First-principles data

formula & case & method & remark & most stable charge state for EF at the valence band maximum of monoclinic ZrO2 [e] & stable charge with the Fermi level at the CBM of monoclinic ZrO2 [e] \\
\hline
O vacancy near the interface of m-ZrO2(001) on a-SiO2 & 4.6 Å into the amorphous SiO2 from interface 2, at a site bonded to 2 Si & r²SCAN & one site in one model; shallow levels aren't counted & 2 & 0.00 \\